[DFT-PBE] Al2TeSe, neutral point defect V(Te) in a sheet, supercell size: 36 atoms (remark: doubtful): electron affinity (EA) = 4.1 eV
[DFT (r2SCAN)] SiGeN2O in P21, #4, (100) facet, 19.1 Å thick film: electron affinity (EA) = 3.3 eV
[rev-vdW-DF2] PtPdSe2S2 in Pc, sheet, 1 layer: electron affinity (EA) = 4.5 eV
[DFT (r2SCAN)] KSbO3 in R-3, (11-20) surface, 11.0 Å film: electron affinity (EA) = 3.8 eV
[DFT-PBE] greenockite (cadmium sulfide), (11-20) facet, 6.3 Å thick film: electron affinity (EA) = 4.1 eV [experimental value: CdS (P63mc): electron affinity = 4.5 eV]
[DFT-PBE] β-RuP4 in P-1, (001) surface, 11.6 Å film: electron affinity (EA) = 4.7 eV
[HSE03] Pt4SeS7 in P3m1, #156, 2D slab, 1-layer slab (remark: doubtful): electron affinity (EA) = 4.5 eV
[hybrid DFT (HSE06)] zinc blende aluminum antimonide, (110) facet, 8.7 Å thick film: electron affinity (EA) = 3.9 eV [experimental value: electron affinity = 3.65 eV (single crystal, (110) face, photoelectric threshold minus gap)]